Simulation summary

At the HSE06 ΔSCF on r²SCAN+rVV10 geometries level, a surface N atom (bonded to H and Si, and to Si of the adsorbate; donating an H bond to N; level with the adsorbate-free surface's top heavy atom) beside the adsorbed product of the step N-SiH2(NEt2)* + NH2 → N-SiH(NH2)(NEt2)* + H (earlier: SiH2(NEt2)2 binds at N-H and loses NEt2 as HNEt2) on β-Si3N4(0001) surface with 6.0 NH2 and 6.0 NH groups per nm² (adsorbed at a surface density of 0.67 × 10¹⁴ per cm²) (remark: its lab check passed, but had no case like this; the product may have lower forms) shows a N 1s core ionization energy (relative to the vacuum level of the surface with no adsorbate, calibrated using one experimental peak) of 401.30 eV and a ΔBE(N 1s) vs. the substrate peak of 0.86 eV.